{"compound": "BaAl2S4", "space_group": "Ama2", "system": "wavelength: 1550", "method": "at 1550 nm, r2SCAN carried to HSE06's gap by Miller's rule", "maximum phase-matched d_eff at 1550 nm [pm/V]": 2.12, "nonlinear optical figure of merit d²/n³ for phase matching at 1550 nm [pm²/V²]": 0.555, "d_powder(1550 nm) [pm/V]": 1.81, "maximum SHG coefficient d for parallel pump and harmonic polarizations at 1550 nm [pm/V]": 2.90}
{"compound": "NaPS3", "space_group": "P2_1", "system": "wavelength: 1550", "method": "at 1550 nm, r2SCAN carried to HSE06's gap by Miller's rule", "maximum phase-matched d_eff at 1550 nm [pm/V]": 9.75, "nonlinear optical figure of merit d²/n³ for phase matching at 1550 nm [pm²/V²]": 11.83, "d_powder(1550 nm) [pm/V]": 8.00, "maximum SHG coefficient d for parallel pump and harmonic polarizations at 1550 nm [pm/V]": 12.09}
{"compound": "KSi2BS6", "space_group": "P1", "system": "wavelength: 1550", "method": "at 1550 nm, r2SCAN carried to HSE06's gap by Miller's rule", "maximum phase-matched d_eff at 1550 nm [pm/V]": 6.85, "nonlinear optical figure of merit d²/n³ for phase matching at 1550 nm [pm²/V²]": 4.92, "d_powder(1550 nm) [pm/V]": 7.77, "maximum SHG coefficient d for parallel pump and harmonic polarizations at 1550 nm [pm/V]": 13.27}